Calculated properties

amorphous InGaZnO4, Zn atom (neighbours O at 1.94, 2.02, 2.08 and 2.24 Å; H at 1.78 Å; nearest metal Zn at 2.93 Å; 1.78 Å from the defect) at interstitial H (charge -1; as H on metal; nearest metals Zn at 1.8 Å, Ga at 1.8 Å, In at 2.1 Å, In at 2.7 Å and Zn at 3.1 Å) / HSE06 ΔSCF on r2SCAN geometries (remark: not checked against measurements; a learned potential made the glass; usually not the lowest form at this charge; without the cell's charged background, about 0.2 eV higher per unit of positive charge) / Zn 2p core-level shift (CLS) from the mean Zn binding energy in the pristine film: -0.62 eV